DFT results

[PBEsol on rescaled r2SCAN geometries] cubic Mo in Im-3m, (100) cleavage through a layer of interstitial N, N areal density 2.52 nm⁻², i.e. 1 per 4 in-plane primitive cells, uncharged cell, interlayer spacing 1.58 Å at the cut (remark: not checked against measurements; may be of another magnetic state): change in unrelaxed cleavage energy per N atom with respect to the pristine crystal = -1.97 eV, ideal cleavage strength (rigid separation, estimated at the opening where the r2SCAN stress peaks) = 39.4 GPa, relative change in maximum cleavage stress with respect to the pristine crystal, estimated at the separation where the r²SCAN traction peaks = -6.5 %